Computed values

r2SCAN+rVV10 predicts that CsCl-type NdZn(100)/rhombohedral BaTiF₆(101̄0) (remark: this method failed a lab check: work of separation) has an ideal work of separation of 1.05 J/m².
r2SCAN predicts that Nb3Au2 on ZnO(10-10) has an interfacial energy per unit area (γ_int) of 0.70 J/m².
r2SCAN+rVV10 predicts that Bi(0001) bonded to BaWO₄(001) has an equilibrium interfacial distance d0 of 2.84 angstrom.
r2SCAN+rVV10 predicts that R-3m RbLaSe2(11-20) on P-3m1 ThCu2P2(10-11) has an ideal work of separation of 0.82 J/m², a minimum interfacial distance of 2.54 angstrom and an interface dipole of -0.88 eV.